Simulation summary

aqueous conversion of [Cu(C2F3O2)(H2O)5]⁺ (octahedral, doublet, ligand bound by 1 carboxyl O) to [Cu(C2F3O2)(H2O)3]⁺ (square planar, doublet, ligand bound by 1 carboxyl O), balanced by liquid water; ligand, in any protonation state: trifluoroacetate
functional: ωB97M-V/SMD//B3LYP-D4 with no outer waters
remark: not checked against measurements
standard ΔG at 25 °C: 21.1 kJ mol⁻¹

aqueous conversion of [Si(C2H3O2)(OH)3] (tetrahedral, singlet, ligand bound by 1 carboxyl O) to [Si(C2H3O2)(OH)3(H2O)] (trigonal bipyramidal, singlet, ligand bound by 1 carboxyl O), balanced by liquid water; ligand, in any protonation state: acetate
functional: r²SCAN-D4/SMD//B3LYP-D4 with no outer waters
remark: not checked against measurements
standard ΔG at 25 °C: 34.1 kJ mol⁻¹

aqueous conversion of [Ti(C3H2O4)(OH)3(H2O)]⁻ (distorted octahedral, singlet, ligand bound by 2 carboxyl O) to [TiO(C3H2O4)(OH)(H2O)]⁻ (square pyramidal, singlet, ligand bound by 2 carboxyl O), balanced by liquid water; ligand, in any protonation state: malonate
functional: ωB97M-V/SMD//B3LYP-D4 with no outer waters
remark: not checked against measurements
standard ΔG at 25 °C: 3.1 kJ mol⁻¹

aqueous conversion of [Ca(C6H4O2)(H2O)6] (capped octahedral, singlet, ligand bound by 1 phenolic O) to [Ca(C6H4O2)(H2O)5] (capped trigonal prismatic, singlet, ligand bound by 2 phenolic O), balanced by liquid water; ligand, in any protonation state: catecholate
functional: LC-ωPBE-D3(BJ)/SMD//B3LYP-D4 with no outer waters
remark: not checked against measurements
standard ΔG at 25 °C: 3.3 kJ mol⁻¹

aqueous conversion of [La(C2H4O7P2)(H2O)5]⁻ (distorted dodecahedral, singlet, ligand bound by 3 phosphoryl O, protonated at alcohol O) to [La(C2H4O7P2)(H2O)4]⁻ (pentagonal bipyramidal, singlet, ligand bound by 3 phosphoryl O, protonated at alcohol O), balanced by liquid water; ligand, in any protonation state: 1-hydroxyethane-1,1-diphosphonate
functional: r²SCAN-D4/SMD//B3LYP-D4 with no outer waters
remark: not checked against measurements
standard ΔG at 25 °C: -6.4 kJ mol⁻¹

aqueous conversion of [ZrCl3(H2O)4]⁺ (pentagonal bipyramidal, singlet) to [ZrCl3(H2O)3]⁺ (octahedral, singlet), balanced by liquid water
functional: PBE0-D3(BJ)/SMD//B3LYP-D4 with no outer waters
remark: not checked against measurements
standard ΔG at 25 °C: -0.2 kJ mol⁻¹

aqueous conversion of [Hf(OH)3(H2O)4]⁺ (pentagonal bipyramidal, singlet) to [Hf(OH)3(H2O)3]⁺ (octahedral, singlet), balanced by liquid water
functional: PBE0-D3(BJ)/SMD//B3LYP-D4 with no outer waters
remark: not checked against measurements
standard ΔG at 25 °C: -24.8 kJ mol⁻¹

the aqueous conversion of [Hf(C3H2O4)(OH)3(H2O)]⁻ (distorted octahedral, singlet, ligand bound by 2 carboxyl O) to [Hf(C3H2O4)(OH)3(H2O)2]⁻ (octahedral, singlet, ligand bound by 1 carboxyl O), balanced by liquid water; ligand, in any protonation state: malonate
functional: PBE0-D3(BJ)/SMD//B3LYP-D4 with no outer waters
remark: not checked against measurements
standard ΔG at 25 °C: 17.8 kJ mol⁻¹

aqueous conversion of [TiO(NH3)(H2O)4]²⁺ (octahedral, singlet) to [Ti(NH3)(OH)2(H2O)3]²⁺ (octahedral, singlet), balanced by liquid water
functional: ωB97M-V/SMD//B3LYP-D4 with no outer waters
remark: not checked against measurements
standard ΔG at 25 °C: 11.0 kJ mol⁻¹

aqueous conversion of [Zr(C2H4NO2)2(OH)2(H2O)] (capped octahedral, singlet, ligand bound by 2 amine N and 2 carboxyl O) to [Zr(C2H4NO2)(C2H5NO2)(OH)3] (octahedral, singlet, ligand bound by 1 amine N and 2 carboxyl O, protonated at amine N), balanced by liquid water; ligand, in any protonation state: glycinate
functional: PBE0-D3(BJ)/SMD//B3LYP-D4 with no outer waters
remark: not checked against measurements
standard ΔG at 25 °C: -1.6 kJ mol⁻¹

aqueous conversion of [Nb(SO4)(OH)3(H2O)2] (octahedral, singlet, ligand bound by 1 sulfuryl O) to [NbO(SO4)(OH)(H2O)3] (pentagonal bipyramidal, singlet, ligand bound by 2 sulfuryl O), balanced by liquid water; ligand, in any protonation state: sulfate
functional: ωB97M-V/SMD//B3LYP-D4 with 12 explicit outer waters and a learned potential's vibrations
remark: not checked against measurements; unsure by about 10 kJ/mol
standard ΔG at 25 °C: 1.0 kJ mol⁻¹

aqueous conversion of [Pb(C2H7NO)(H2O)4]²⁺ (distorted pentagonal pyramidal, singlet, ligand bound by 1 alcohol OH and 1 amine N, protonated at coordinated alcohol O) to [Pb(C2H7NO)(H2O)2]²⁺ (seesaw, singlet, ligand bound by 1 alcohol OH and 1 amine N, protonated at coordinated alcohol O), balanced by liquid water; ligand, in any protonation state: ethanolamine
functional: r²SCAN-D4/SMD//B3LYP-D4 with no outer waters
remark: not checked against measurements
standard ΔG at 25 °C: -3.2 kJ mol⁻¹

aqueous conversion of [Co(C2O4)(H2O)4] (octahedral, quartet, ligand bound by 2 carboxyl O) to [Co(C2O4)(H2O)3] (trigonal bipyramidal, quartet, ligand bound by 2 carboxyl O), balanced by liquid water; ligand, in any protonation state: oxalate
functional: r²SCAN-D4/SMD//B3LYP-D4 with no outer waters
remark: not checked against measurements
standard ΔG at 25 °C: 24.9 kJ mol⁻¹

aqueous conversion of [In(C3H2O4)(H2O)4]⁺ (octahedral, singlet, ligand bound by 2 carboxyl O) to [In(C3H2O4)(H2O)5]⁺ (capped trigonal prismatic, singlet, ligand bound by 2 carboxyl O), balanced by liquid water; ligand, in any protonation state: malonate
functional: LC-ωPBE-D3(BJ)/SMD//B3LYP-D4 with no outer waters
remark: not checked against measurements
standard ΔG at 25 °C: 22.1 kJ mol⁻¹

the aqueous conversion of [Zn(C2H4NO2)2(H2O)2] (octahedral, singlet, ligand bound by 2 amine N and 2 carboxyl O) to [Zn(C2H4NO2)2(H2O)] (trigonal bipyramidal, singlet, ligand bound by 2 amine N and 2 carboxyl O), balanced by liquid water; ligand, in any protonation state: glycinate
functional: LC-ωPBE-D3(BJ)/SMD//B3LYP-D4 with no outer waters
remark: not checked against measurements
standard ΔG at 25 °C: -8.3 kJ mol⁻¹

aqueous conversion of [Co(C3H4N2)(OH)(H2O)4]⁺ (octahedral, quartet, ligand bound by 1 ring N, protonated at ring N) to [Co(C3H3N2)(H2O)5]⁺ (octahedral, quartet, ligand bound by 1 ring N), balanced by liquid water; ligand, in any protonation state: pyrazole
functional: LC-ωPBE-D3(BJ)/SMD//B3LYP-D4 with no outer waters
remark: not checked against measurements
standard ΔG at 25 °C: 10.7 kJ mol⁻¹